DFT results

- In-Ga-Zn oxide (amorphous, 1:3:6 metal atomic ratio), Ga atom (neighbours O at 1.86, 1.90 and 1.91 Å; H at 1.59 Å; nearest metal Zn at 2.90 Å; 1.59 Å from the defect) at an O vacancy holding two H (charge +2; as one H on metal and a hydroxyl; the missing O was bonded to 1 Ga and 3 Zn; nearest metals Ga at 1.8 Å, Zn at 2.1 Å, Zn at 2.3 Å, Zn at 2.8 Å and Zn at 3.3 Å): DFT-r2SCAN (remark: not checked against measurements; a learned potential made the glass; the structure isn't a minimum in HSE06; without the cell's charged background, about 0.2 eV higher per unit of positive charge; with the core hole its sign may differ) ΔE$_{B}$(Ga 1s, initial state) with respect to the pristine-film Ga average 0.59 eV, defect-induced initial-state shift in the Ga 1s binding energy of the same atom 0.28 eV
- the reaction CHOH* → COH* + H* on Ir(211): harmonic transition-state theory on rev-vdW-DF2 (remark: this method missed its lab check on barriers) lg(k$_{fwd}$/s⁻¹) at 200 °C 9.7, lg(k$_{fwd}$/s⁻¹) at 300 °C 10.2, lg(k$_{fwd}$/s⁻¹) at 400 °C 10.6, log10 of the reverse reaction rate per site in s⁻¹ at unit coverages and 300 °C 4.4
- adsorbate-free Ru (0001) facet, F atom (bonded to C, and to Ru of the surface) of intact adsorbed CF2, surface concentration Γ = 0.99 nm⁻²: r²SCAN on r²SCAN+rVV10 geometries Bader effective charge of fluorine in the ground state -0.65 e, Q$_{Bader}$ of F (final state, incl. core-hole charge) -0.01 e, adsorbate's uptake of Bader electrons in response to core ionisation (overstates the charge transfer) 0.64
- amorphous InGaZnO4, O atom (neighbours Ga at 1.89 Å (which has 4 O), Ga at 1.90 Å (5 O), In at 2.08 Å (6 O)), defect-free, quenched sample 2, 1 eV broadening, energy scale calibrated to ZnO's measured peak: r²SCAN with a full core hole (remark: such values missed their lab check; a learned potential made the glass) oxygen K-edge photoabsorption onset (defined by σ reaching 0.25 Mb) 532.33 eV, center of gravity of the O K-edge absorption from 528 to 548 eV 538.86 eV, O K-edge NEXAFS peak position (1st of 3) 533.9 eV, absorption peak position E$_{peak}$ at the O K edge (peak 2 of 3) 536.8 eV, O K-edge absorption peak energy (3rd of 3 peaks) 540.0 eV
- β-SiC, point defect Zn$_{C}$: DD-RSH-CAM (remark: a charge may not be stable) acceptor ionization energy (0/1−) 2.41 eV, (0/1−) thermodynamic transition level below the conduction band edge 0.03 eV
- Cl-covered Si(110), reaction SiH4(g) + Cl* → H* + SiH3Cl(g) (exchange with a surface group; the two bonds swap partners) at a surface Si atom, 1.25 nm² cell: RPBE//r²SCAN+rVV10 (remark: not checked against measurements; includes the strain of a crowded layer) energy of adsorption before reaction, with negative values for bound states 0.09 eV, energy change on going from the separated reactants to the separated products -0.83 eV, ΔE$_{rxn}$ from the separated reactants to the adsorbed products, prior to desorption -0.71 eV, energy cost of desorbing the gaseous product from the surface -0.11 eV
- the reaction Ni(CH2CHCH2)(Cp)* + H* → Ni(Cp)* + CH3CHCH2* on Ni(111): RPBE//rev-vdW-DF2 (remark: this method puts whole depositions too far uphill) reaction energy at infinite separation of the adsorbed species -1.44 eV
- electron-induced dipolar dissociation of gaseous SiHFBr$_{2}$ into Br⁻ and SiHFBr⁺: B2GP-PLYP-D3(BJ)//ωB97X-D3(BJ) (remark: not checked against measurements) thermodynamic threshold energy at 0 K 8.65 eV
- In-Ga-Zn oxide (amorphous, 1:3:2 metal atomic ratio), O atom (bonded to 1 Ga and 3 Zn; 2.79 Å from the defect) at interstitial H (charge -1; as H on metal; nearest metals Ga at 1.6 Å, Ga at 2.4 Å, Zn at 2.4 Å, Ga at 2.8 Å and Zn at 2.9 Å): DFT-r2SCAN (remark: not checked against measurements; a learned potential made the glass; usually not the lowest form at this charge; includes a lasting rearrangement of the glass; without the cell's charged background, about 0.2 eV higher per unit of positive charge; with the core hole its sign may differ) ΔE$_{B}$(O 1s, initial state) with respect to the pristine-film O average -0.18 eV, defect-induced initial-state shift in the O 1s binding energy of the same atom 0.30 eV
- Me2O adsorbed on hydroxylated α-Al2O3(0001), with 15.3 bridging OH per nm², non-dissociative adsorption, θ = 0.73 nm⁻²: r²SCAN+rVV10 substrate deformation energy E$_{def}$,sub 0.04 eV, energy cost of distorting the adsorbate from its free geometry to its adsorbed geometry 0.01 eV, interaction energy between the distorted adsorbate and distorted surface -0.57 eV, nonlocal correlation contribution to the adsorption energy (dispersion) -0.20 eV
- H elimination from cyclo[CH$_{2}$CH$_{2}$CH$_{2}$CH$_{2}$CH$_{2}$CH$_{2}$]* to give cyclo[CH$_{2}$CH$_{2}$CH$_{2}$CH$_{2}$CH$_{2}$CH]* + H* on the Si-terminated (112) face of tetragonal MoSi$_{2}$: RPBE//rev-vdW-DF2 (remark: not checked against measurements) reaction energy at infinite separation of the adsorbed species -0.50 eV
- gaseous Si2H5Cl, name: chlorodisilane: ωB97M-V//ωB97X-D3(BJ) Si 3p weight in the excess-electron MO of the relaxed anion 54 %, Si 3s weight in the excess-electron MO of the relaxed anion 18 %, Cl 3p weight in the excess-electron MO of the relaxed anion 15 %, H 1s weight in the excess-electron MO of the relaxed anion 7 %, fraction of the relaxed anion's excess-electron orbital outside the occupied free-atom shells 4 %, rms radius of the added electron's orbital at the anion equilibrium geometry 2.3 Å
- β-Ga$_{2}$O$_{3}$, point defect P$_{O}$, 4i Wyckoff site, 3 Ga neighbours, mean distance 1.87 Å: r²SCAN with HSE06 band edges (remark: a further charge may be stable; this method missed its lab check) upper limit of the stable charge-state range 5 e, lowest stable charge state -1 e
- RuI/RuSi(110) (CsCl-type, Ru/Si-terminated): RPBE//rev-vdW-DF2 (remark: the same calculation in rev-vdW-DF2 missed its lab check) formation energy relative to Ru(s), HI(g) and H$_{2}$(g) 0.21 eV
- Ga(OH)$_{2}$(H$_{2}$O)-OIn(OH)$_{2}$(H$_{2}$O) in water, before any attack on the bond shown by the dash, its lowest tautomer has a proton moved: ωB97M-V/SMD//B3LYP-D4 WBI(Ga–O_leaving) 0.48, charge of the central Ga in Knizia's intrinsic atomic orbital scheme 1.39 e, partial charge on the leaving oxygen from intrinsic atomic orbital analysis -0.87 e, highest occupied molecular orbital (HOMO) energy -10.788 eV, LUMO eigenvalue (state may have diffuse character) -0.016 eV
- RhB in P6$_{3}$/mmc, (10-11)-oriented single crystal, current direction [-12-10], completely diffuse boundary scattering at the surfaces: r²SCAN + a Boltzmann size-effect model (remark: not checked against measurements; its bulk resistivity comes from a calculation that missed its lab check) resistivity at 295 K for a film thickness of 5 nm 28.3 μΩ-cm, resistivity at 295 K for a film thickness of 10 nm 19.2 μΩ-cm, resistivity at 295 K for a film thickness of 20 nm 14.1 μΩ-cm
- β-Si3N4(0001) with 6.0 NH2 and 6.0 NH per nm², band of the antisymmetric deformation of CH3 bonded to Si (4 modes per cell) at the reacting site after the step N-H* + SiMe3(NMe2) → N-SiMe2(NMe2)* + CH4, 1.5 nm² cell: r²SCAN+rVV10 (remark: such values missed their lab check in r2SCAN+rVV10; the product may have lower forms) position of the band's lowest-lying mode in the harmonic approximation 1438 1/cm, upper end of the band's harmonic frequency range 1461 1/cm
- GaN, point defect Fe$_{Ga}$, spin-5/2 defect with charge 0 in a roughly C_3v configuration: DD-PBE0 on HSE06 geometries net spin magnetization summed over all Fe sites 4.07 electrons, net spin magnetization summed over all Ga sites 0.12 electrons, net spin magnetization summed over all N sites 0.81 electrons
- Cu_6 cluster on the clean m-HfO$_{2}$(-111) surface, lowest-energy flat-lying configuration: r²SCAN+rVV10 shortest intracluster Cu–Cu distance 2.23 Å, closest contact with a surface O atom 1.93 Å, net Bader charge of the cluster 0.28 e, sum of the Hirshfeld spin moments of the cluster atoms 0.0 Bohr magnetons, E$_{adh}$, frozen free-cluster reference (positive = bound) 5.59 eV
- reaction CpH* → (Cp)* + H* on Si-terminated IrSi(011) (axes b < a < c): rev-vdW-DF2 r(C···H) of the scissile bond in the transition structure 1.60 Å, transition-state imaginary-mode wavenumber with immobile slab atoms, sign dropped 787 1/cm, q$_{Bader}$(ads) at the TS -0.93 e, ΔE$_{ZPE}$‡ for the forward reaction -0.19 eV
- aqueous cleavage of the Si-Sb bond of SiH2(OH)-SbH2 (a cluster model of antimony-doped silicon) by OH⁻, 3 added explicit waters, c(etchant) = 1 mol/L, along the associative path: r²SCAN-D4/SMD//B3LYP-D4 (remark: this method missed its lab check) ΔG$_{RC}$ relative to isolated reactants (T = 25 °C) -15.7 kJ/mol, Gibbs energy of activation Δ‡G for TS1 measured from the isolated reactants (formation of the Si-O bond, 25 °C) 37.8 kJ/mol, Gibbs energy change from the separated reactants to the first intermediate (adduct) at 25 °C 3.6 kJ/mol, G(INT2) − G(separated reactants) at 25 °C (bond broken, new group on the center) -50.3 kJ/mol, Gibbs free energy of TS3 (H transfer) relative to the separated reactants at 25 °C -31.0 kJ/mol, G$_{rel}$ of the product complex (25 °C, reference: infinitely separated reactants) -78.4 kJ/mol
- lutetium-doped R3m InGaZnO$_{4}$ with a dopant concentration of 1.4×10²¹ cm⁻³ (11.1% of the indium sites), crystal with separate Ga and Zn layers, neutral dopants in a periodic supercell, undoped r2SCAN lattice parameters, without SOC: LAK on r²SCAN geometries (remark: not checked against measurements) no. of free carriers per dopant (host conduction or valence band) 0.00
- bare (110) face of tungsten, MoCl5 adsorbed on a full inhibitor layer of 1-hexene (bound by BuCHCH2 → C6H11* + ½ H2; 3.4 per nm²), at a gas pressure of 10 Pa, in a 1.48 nm² simulation cell: transition-state theory on rev-vdW-DF2//r²SCAN+rVV10 (remark: not checked against measurements; it binds more strongly between the inhibitors; the adsorbed precursor is ionized, so this holds only at about one per cell; with estimated vibrations) log10 of the fractional coverage of physisorbed or chemisorbed intact molecules in equilibrium with the gas at 400 °C, not counting reactions -0.2
- amorphous In-Ga-O with In:Ga = 1:2, O atom (neighbours Ga at 1.86 Å (which has 3 O), Ga at 1.89 Å (4 O), Ga at 2.00 Å (4 O); 2.86 Å from the defect) at an O vacancy (charge +1; the missing O was bonded to 1 In and 2 Ga; nearest metals Ga at 1.5 Å, Ga at 2.1 Å, In at 2.2 Å, Ga at 3.4 Å and Ga at 3.4 Å): HSE06 on r²SCAN geometries (remark: a learned potential made the glass; this form is never the stable one in HSE06) s-orbital spin population in the atom's PAW sphere 0.004 electrons, p contribution to the atom's net spin in its projector augmented-wave (PAW) sphere 0.075 electrons
- ordered Hf$_{0.5}$Zr$_{0.5}$O$_{2}$ in Pc, point defect Cu$_{Hf}$, polar orthorhombic phase, Hf and Zr in alternate (001) planes, charge 0, spin 3/2, about C1 symmetry, nucleus: O with 1 Cu at 1.98 Å, 1 Hf at 2.12 Å and 2 Zr at 2.14 to 2.27 Å, 1.98 Å from the atom with the most spin: DFT-HSE06 (remark: a lower, rearranged state exists) smallest-magnitude principal value of the ¹⁷O hyperfine tensor -7.62 MHz, principal component of A(¹⁷O) with the second-largest magnitude -7.91 MHz, principal component of A(¹⁷O) with the largest absolute value -41.6 MHz, core contribution to the ¹⁷O Fermi contact term 9.21 MHz
- amorphous Ga-Zn-O with Ga:Zn = 1:2, O atom (neighbours Ga at 1.86 Å (which has 3 O), Zn at 1.94 Å (4 O), Zn at 1.95 Å (4 O); 3.47 Å from the defect) at an O vacancy holding one H (charge 0; as H on metal; the missing O was bonded to 1 Ga and 2 Zn; nearest metals Zn at 1.4 Å, Zn at 2.0 Å, Ga at 2.6 Å, Ga at 3.2 Å and Zn at 3.5 Å): DFT-r2SCAN (remark: not checked against measurements; a learned potential made the glass; this form is never the stable one in HSE06) ¹⁷O isotropic hfcc -48.2 MHz, ¹⁷O hyperfine principal value (smallest in magnitude) -32.0 MHz, principal value of A(¹⁷O) with the second-largest magnitude -32.7 MHz, largest-magnitude ¹⁷O A-tensor principal component -79.8 MHz
- AlAs, point defect Si$_{As}$, in the q = -1 charge state: DFT-r2SCAN direction-independent on-site spring constant k of silicon 12.5 eV/Å²
- sinoite (Si$_{2}$ON$_{2}$), point defect Ga$_{Si}$: DFT-HSE06 (remark: a lower state may be missing; not checked against measurements) zero-phonon energy for electron capture at a centre of charge 0 5.82 eV, reorganization energy for electron capture by the q = 0 defect 1.09 eV, ⟨ħω⟩ (e⁻ capture, initial q = 0) 92 meV, lower limit of the Huang-Rhys parameter for electron capture at q = 0 11.9, classical energy barrier to non-radiative electron capture by the defect in charge state 0 5.14 eV, peak emission energy E$_{em}$ for electron capture at charge 0 (if radiative) 4.73 eV
- gas-phase reaction Mg(OEt)2 → MgH(OEt) + MeCHO: transition-state theory on CCSD(T)//PBE0-D3(BJ) (remark: not checked against measurements; the saddle lies below the separated products) log10 of the first-order rate coefficient at the high-pressure limit, in s⁻¹, at 200 °C -2.2, log10 of the first-order rate coefficient at the high-pressure limit, in s⁻¹, at 300 °C 0.6, log10 of the first-order rate coefficient at the high-pressure limit, in s⁻¹, at 400 °C 2.6
- reaction Rh(acac)(cod)* + O* → Rh(CH3C(O)CHC(CH2)O)(cod)* + OH* on Rh(111), acac: acetylacetonate, cod: 1,5-cyclooctadiene: r²SCAN+rVV10//rev-vdW-DF2 (remark: this method puts whole depositions too far uphill; the slab's lower magnetic state isn't used) reaction energy at infinite separation of the adsorbed species -0.15 eV
- ZnPd$_{2}$ in Pnma, r2SCAN-relaxed structure, b < a < c: LAK + Boltzmann transport with a constant mean free path (remark: the same calculation in r2SCAN missed its lab check) ordinary Hall coefficient R$_{0}$ at 295 K in a weak field parallel to a (negative for electron-like carriers) -5.54 ×10⁻¹⁰ m³/C, ordinary R$_{H}$ (B ∥ b, B → 0, 295 K) -1.87 ×10⁻¹⁰ m³/C, ordinary weak-field Hall coefficient at 295 K with the field along the c axis (negative for electron-like carriers) 0.874 ×10⁻¹⁰ m³/C, ordinary ⟨R$_{H}$⟩ (295 K, B → 0, orientation average) -2.18 ×10⁻¹⁰ m³/C
- Mo in Im-3m, one chlorine atom captured by a single vacancy, vacancies in thermal equilibrium, HCl and H$_{2}$ partial pressures of 1 bar each, neglecting compound formation: RPBE on rescaled r²SCAN geometries (remark: not checked against measurements) log₁₀ solubility of Cl (Cl/host atomic ratio) at 100 °C -61.2, log₁₀ solubility of Cl (Cl/host atomic ratio) at 400 °C -35.7, log₁₀ solubility of Cl (Cl/host atomic ratio) at 800 °C -23.8